Computed values

UNi10Si2 (P4/nmm) | r²SCAN | crystal density 9.65 g/cm³ | energy relative to the most stable decomposition products -5 meV per atom | atomisation energy per atom 5.09 eV per atom | DOS(E$_F$) 0.66 per eV per atom
ReLiO$_2$F$_4$ (P$\bar{4}$2$_1$m, no. 113) | r2SCAN+rVV10 | crystal density 5.28 g/cm³ | energy relative to the most stable decomposition products -32 meV per atom | atomisation energy per atom 4.76 eV per atom
ilmenite-type VCuO$_3$ (R$\bar{3}$, no. 148) | r2SCAN+U | crystal density 5.47 g/cm³ | energy relative to the most stable decomposition products 7 meV per atom
ScSrGe (I4/mmm, no. 139) | GGA-PBE | crystal density 4.11 g/cm³ | energy relative to the most stable decomposition products 65 meV per atom | atomisation energy per atom 3.76 eV per atom | DOS(E$_F$) 0.40 per eV per atom
Tb3CuSnS7 (P63) | r²SCAN | crystal density 5.70 g/cm³ | energy relative to the most stable decomposition products 1 meV per atom [lab value: density 5.79 g/cm³ (hexagonal, calculated from X-ray cell)]
MgCuGa (Imma) | r²SCAN | crystal density 5.69 g/cm³ | energy relative to the most stable decomposition products 6 meV per atom | atomisation energy per atom 3.02 eV per atom | DOS(E$_F$) 0.26 per eV per atom
Pb$_5$Al$_{27}$Mn$_{10}$Ti$_5$ (P4mm, no. 99) | r²SCAN | crystal density 5.42 g/cm³ | energy relative to the most stable decomposition products 31 meV per atom | atomisation energy per atom 3.85 eV per atom | DOS(E$_F$) 0.39 per eV per atom
LiBa4Cu3O6 (Im-3m) | r²SCAN | crystal density 5.57 g/cm³ | atomisation energy per atom 4.74 eV per atom
Al$_2$SrS$_4$ (Cccm, no. 66) | r2SCAN+rVV10 | crystal density 2.75 g/cm³ | energy relative to the most stable decomposition products 10 meV per atom | atomisation energy per atom 4.80 eV per atom
AlCa$_3$P$_3$ (Cmce, no. 64) | r²SCAN | crystal density 2.44 g/cm³ | atomisation energy per atom 4.11 eV per atom
Pb3Zn3TeO6(PO4)2 (P321) | r²SCAN | crystal density 6.44 g/cm³ | energy relative to the most stable decomposition products -24 meV per atom | atomisation energy per atom 4.51 eV per atom [lab value: density 6.469 g/cm³ (trigonal, calculated from X-ray cell)]
MgBa$_2$SeO$_6$ (Fm$\bar{3}$m, no. 225) | r2SCAN+rVV10 | crystal density 6.29 g/cm³ | energy relative to the most stable decomposition products 15 meV per atom | atomisation energy per atom 4.93 eV per atom
ThAcN$_2$ (R$\bar{3}$m, no. 166) | r²SCAN | crystal density 10.67 g/cm³ | atomisation energy per atom 6.33 eV per atom | DOS(E$_F$) 0.32 per eV per atom
Y4Te3S4 (C2/m) | r²SCAN | crystal density 4.69 g/cm³ | energy relative to the most stable decomposition products 4 meV per atom | atomisation energy per atom 5.17 eV per atom
B2 RhMg | GGA-PBE | crystal density 6.94 g/cm³ | atomisation energy per atom 4.05 eV per atom | DOS(E$_F$) 0.56 per eV per atom
TiP (P6$_3$/mmc, no. 194) | r²SCAN | crystal density 4.23 g/cm³ | energy relative to the most stable decomposition products -177 meV per atom | atomisation energy per atom 5.35 eV per atom | DOS(E$_F$) 0.39 per eV per atom [lab value: density 4.08 g/cm³ (hexagonal, 298 K)]
ErFe2B2 (I4/mmm), no spin | r²SCAN | crystal density 8.47 g/cm³ | DOS(E$_F$) 1.192 per eV per atom
epsilon-InAu$_3$ | r2SCAN+rVV10 | crystal density 16.22 g/cm³ | energy relative to the most stable decomposition products 0 meV per atom | atomisation energy per atom 3.67 eV per atom | DOS(E$_F$) 0.31 per eV per atom
Pd$_2$YSb (Fm$\bar{3}$m, no. 225) | r²SCAN | crystal density 9.05 g/cm³ | energy relative to the most stable decomposition products 118 meV per atom | atomisation energy per atom 4.61 eV per atom | DOS(E$_F$) 0.29 per eV per atom
PaAlO$_4$ (I4$_1$/a, no. 88) | r²SCAN | crystal density 7.74 g/cm³ | energy relative to the most stable decomposition products 29 meV per atom | atomisation energy per atom 7.13 eV per atom
Tl$_3$PO$_4$ (P6$_3$, no. 173) | r²SCAN | crystal density 7.34 g/cm³ | energy relative to the most stable decomposition products -190 meV per atom | atomisation energy per atom 4.31 eV per atom
Li2MoO4 (R-3) | r²SCAN | crystal density 3.07 g/cm³ | energy relative to the most stable decomposition products -61 meV per atom | atomisation energy per atom 5.20 eV per atom [lab value: density 3.03 g/cm³ (single crystal)]
LaIr2As2 (P4/nmm) | r²SCAN | crystal density 11.97 g/cm³ | energy relative to the most stable decomposition products 3 meV per atom | atomisation energy per atom 5.67 eV per atom | DOS(E$_F$) 0.47 per eV per atom
Ta$_2$Zr$_2$Ca$_3$N$_8$ (C2/m, no. 12) | r²SCAN | crystal density 6.35 g/cm³ | energy relative to the most stable decomposition products 15 meV per atom | atomisation energy per atom 6.37 eV per atom
Ni$_2$TbLaSi$_4$ (Amm2, no. 38) | r²SCAN | crystal density 6.29 g/cm³ | energy relative to the most stable decomposition products 146 meV per atom | DOS(E$_F$) 0.48 per eV per atom
SnSr$_2$ (P4$_2$/mnm, no. 136) | r²SCAN | crystal density 3.26 g/cm³ | atomisation energy per atom 2.83 eV per atom | DOS(E$_F$) 0.036 per eV per atom [lab value: SnSr2 (NiSiTi type, Pnma): density 4.29 g/cm³ (X-ray diffraction)]
AlRe$_2$WSi (I4mm, no. 107) | r²SCAN | crystal density 14.34 g/cm³ | energy relative to the most stable decomposition products 47 meV per atom | atomisation energy per atom 6.54 eV per atom | DOS(E$_F$) 0.38 per eV per atom
Sn$_2$Au$_2$Cs (I4/mmm, no. 139) | r²SCAN | crystal density 8.04 g/cm³ | energy relative to the most stable decomposition products 79 meV per atom | atomisation energy per atom 3.05 eV per atom | DOS(E$_F$) 0.41 per eV per atom
ZrHfLi$_2$Sb$_2$ (P$\bar{4}$m2, no. 115) | r2SCAN+rVV10 | crystal density 6.23 g/cm³ | atomisation energy per atom 4.09 eV per atom | DOS(E$_F$) 0.652 per eV per atom
GaCu$_3$Mg$_2$ (R$\bar{3}$m, no. 166) | r²SCAN | crystal density 5.89 g/cm³ | energy relative to the most stable decomposition products 12 meV per atom | atomisation energy per atom 3.22 eV per atom | DOS(E$_F$) 0.25 per eV per atom
BaGeO$_3$ (R$\bar{3}$, no. 148) | vdW-DF3-opt2 | crystal density 6.04 g/cm³ | energy relative to the most stable decomposition products 187 meV per atom [lab value: BaGeO3 (hexagonal): density 4.73 g/cm³]
SnLuRbO$_4$ (Pnma, no. 62) | r²SCAN | crystal density 7.34 g/cm³ | energy relative to the most stable decomposition products 38 meV per atom | atomisation energy per atom 5.32 eV per atom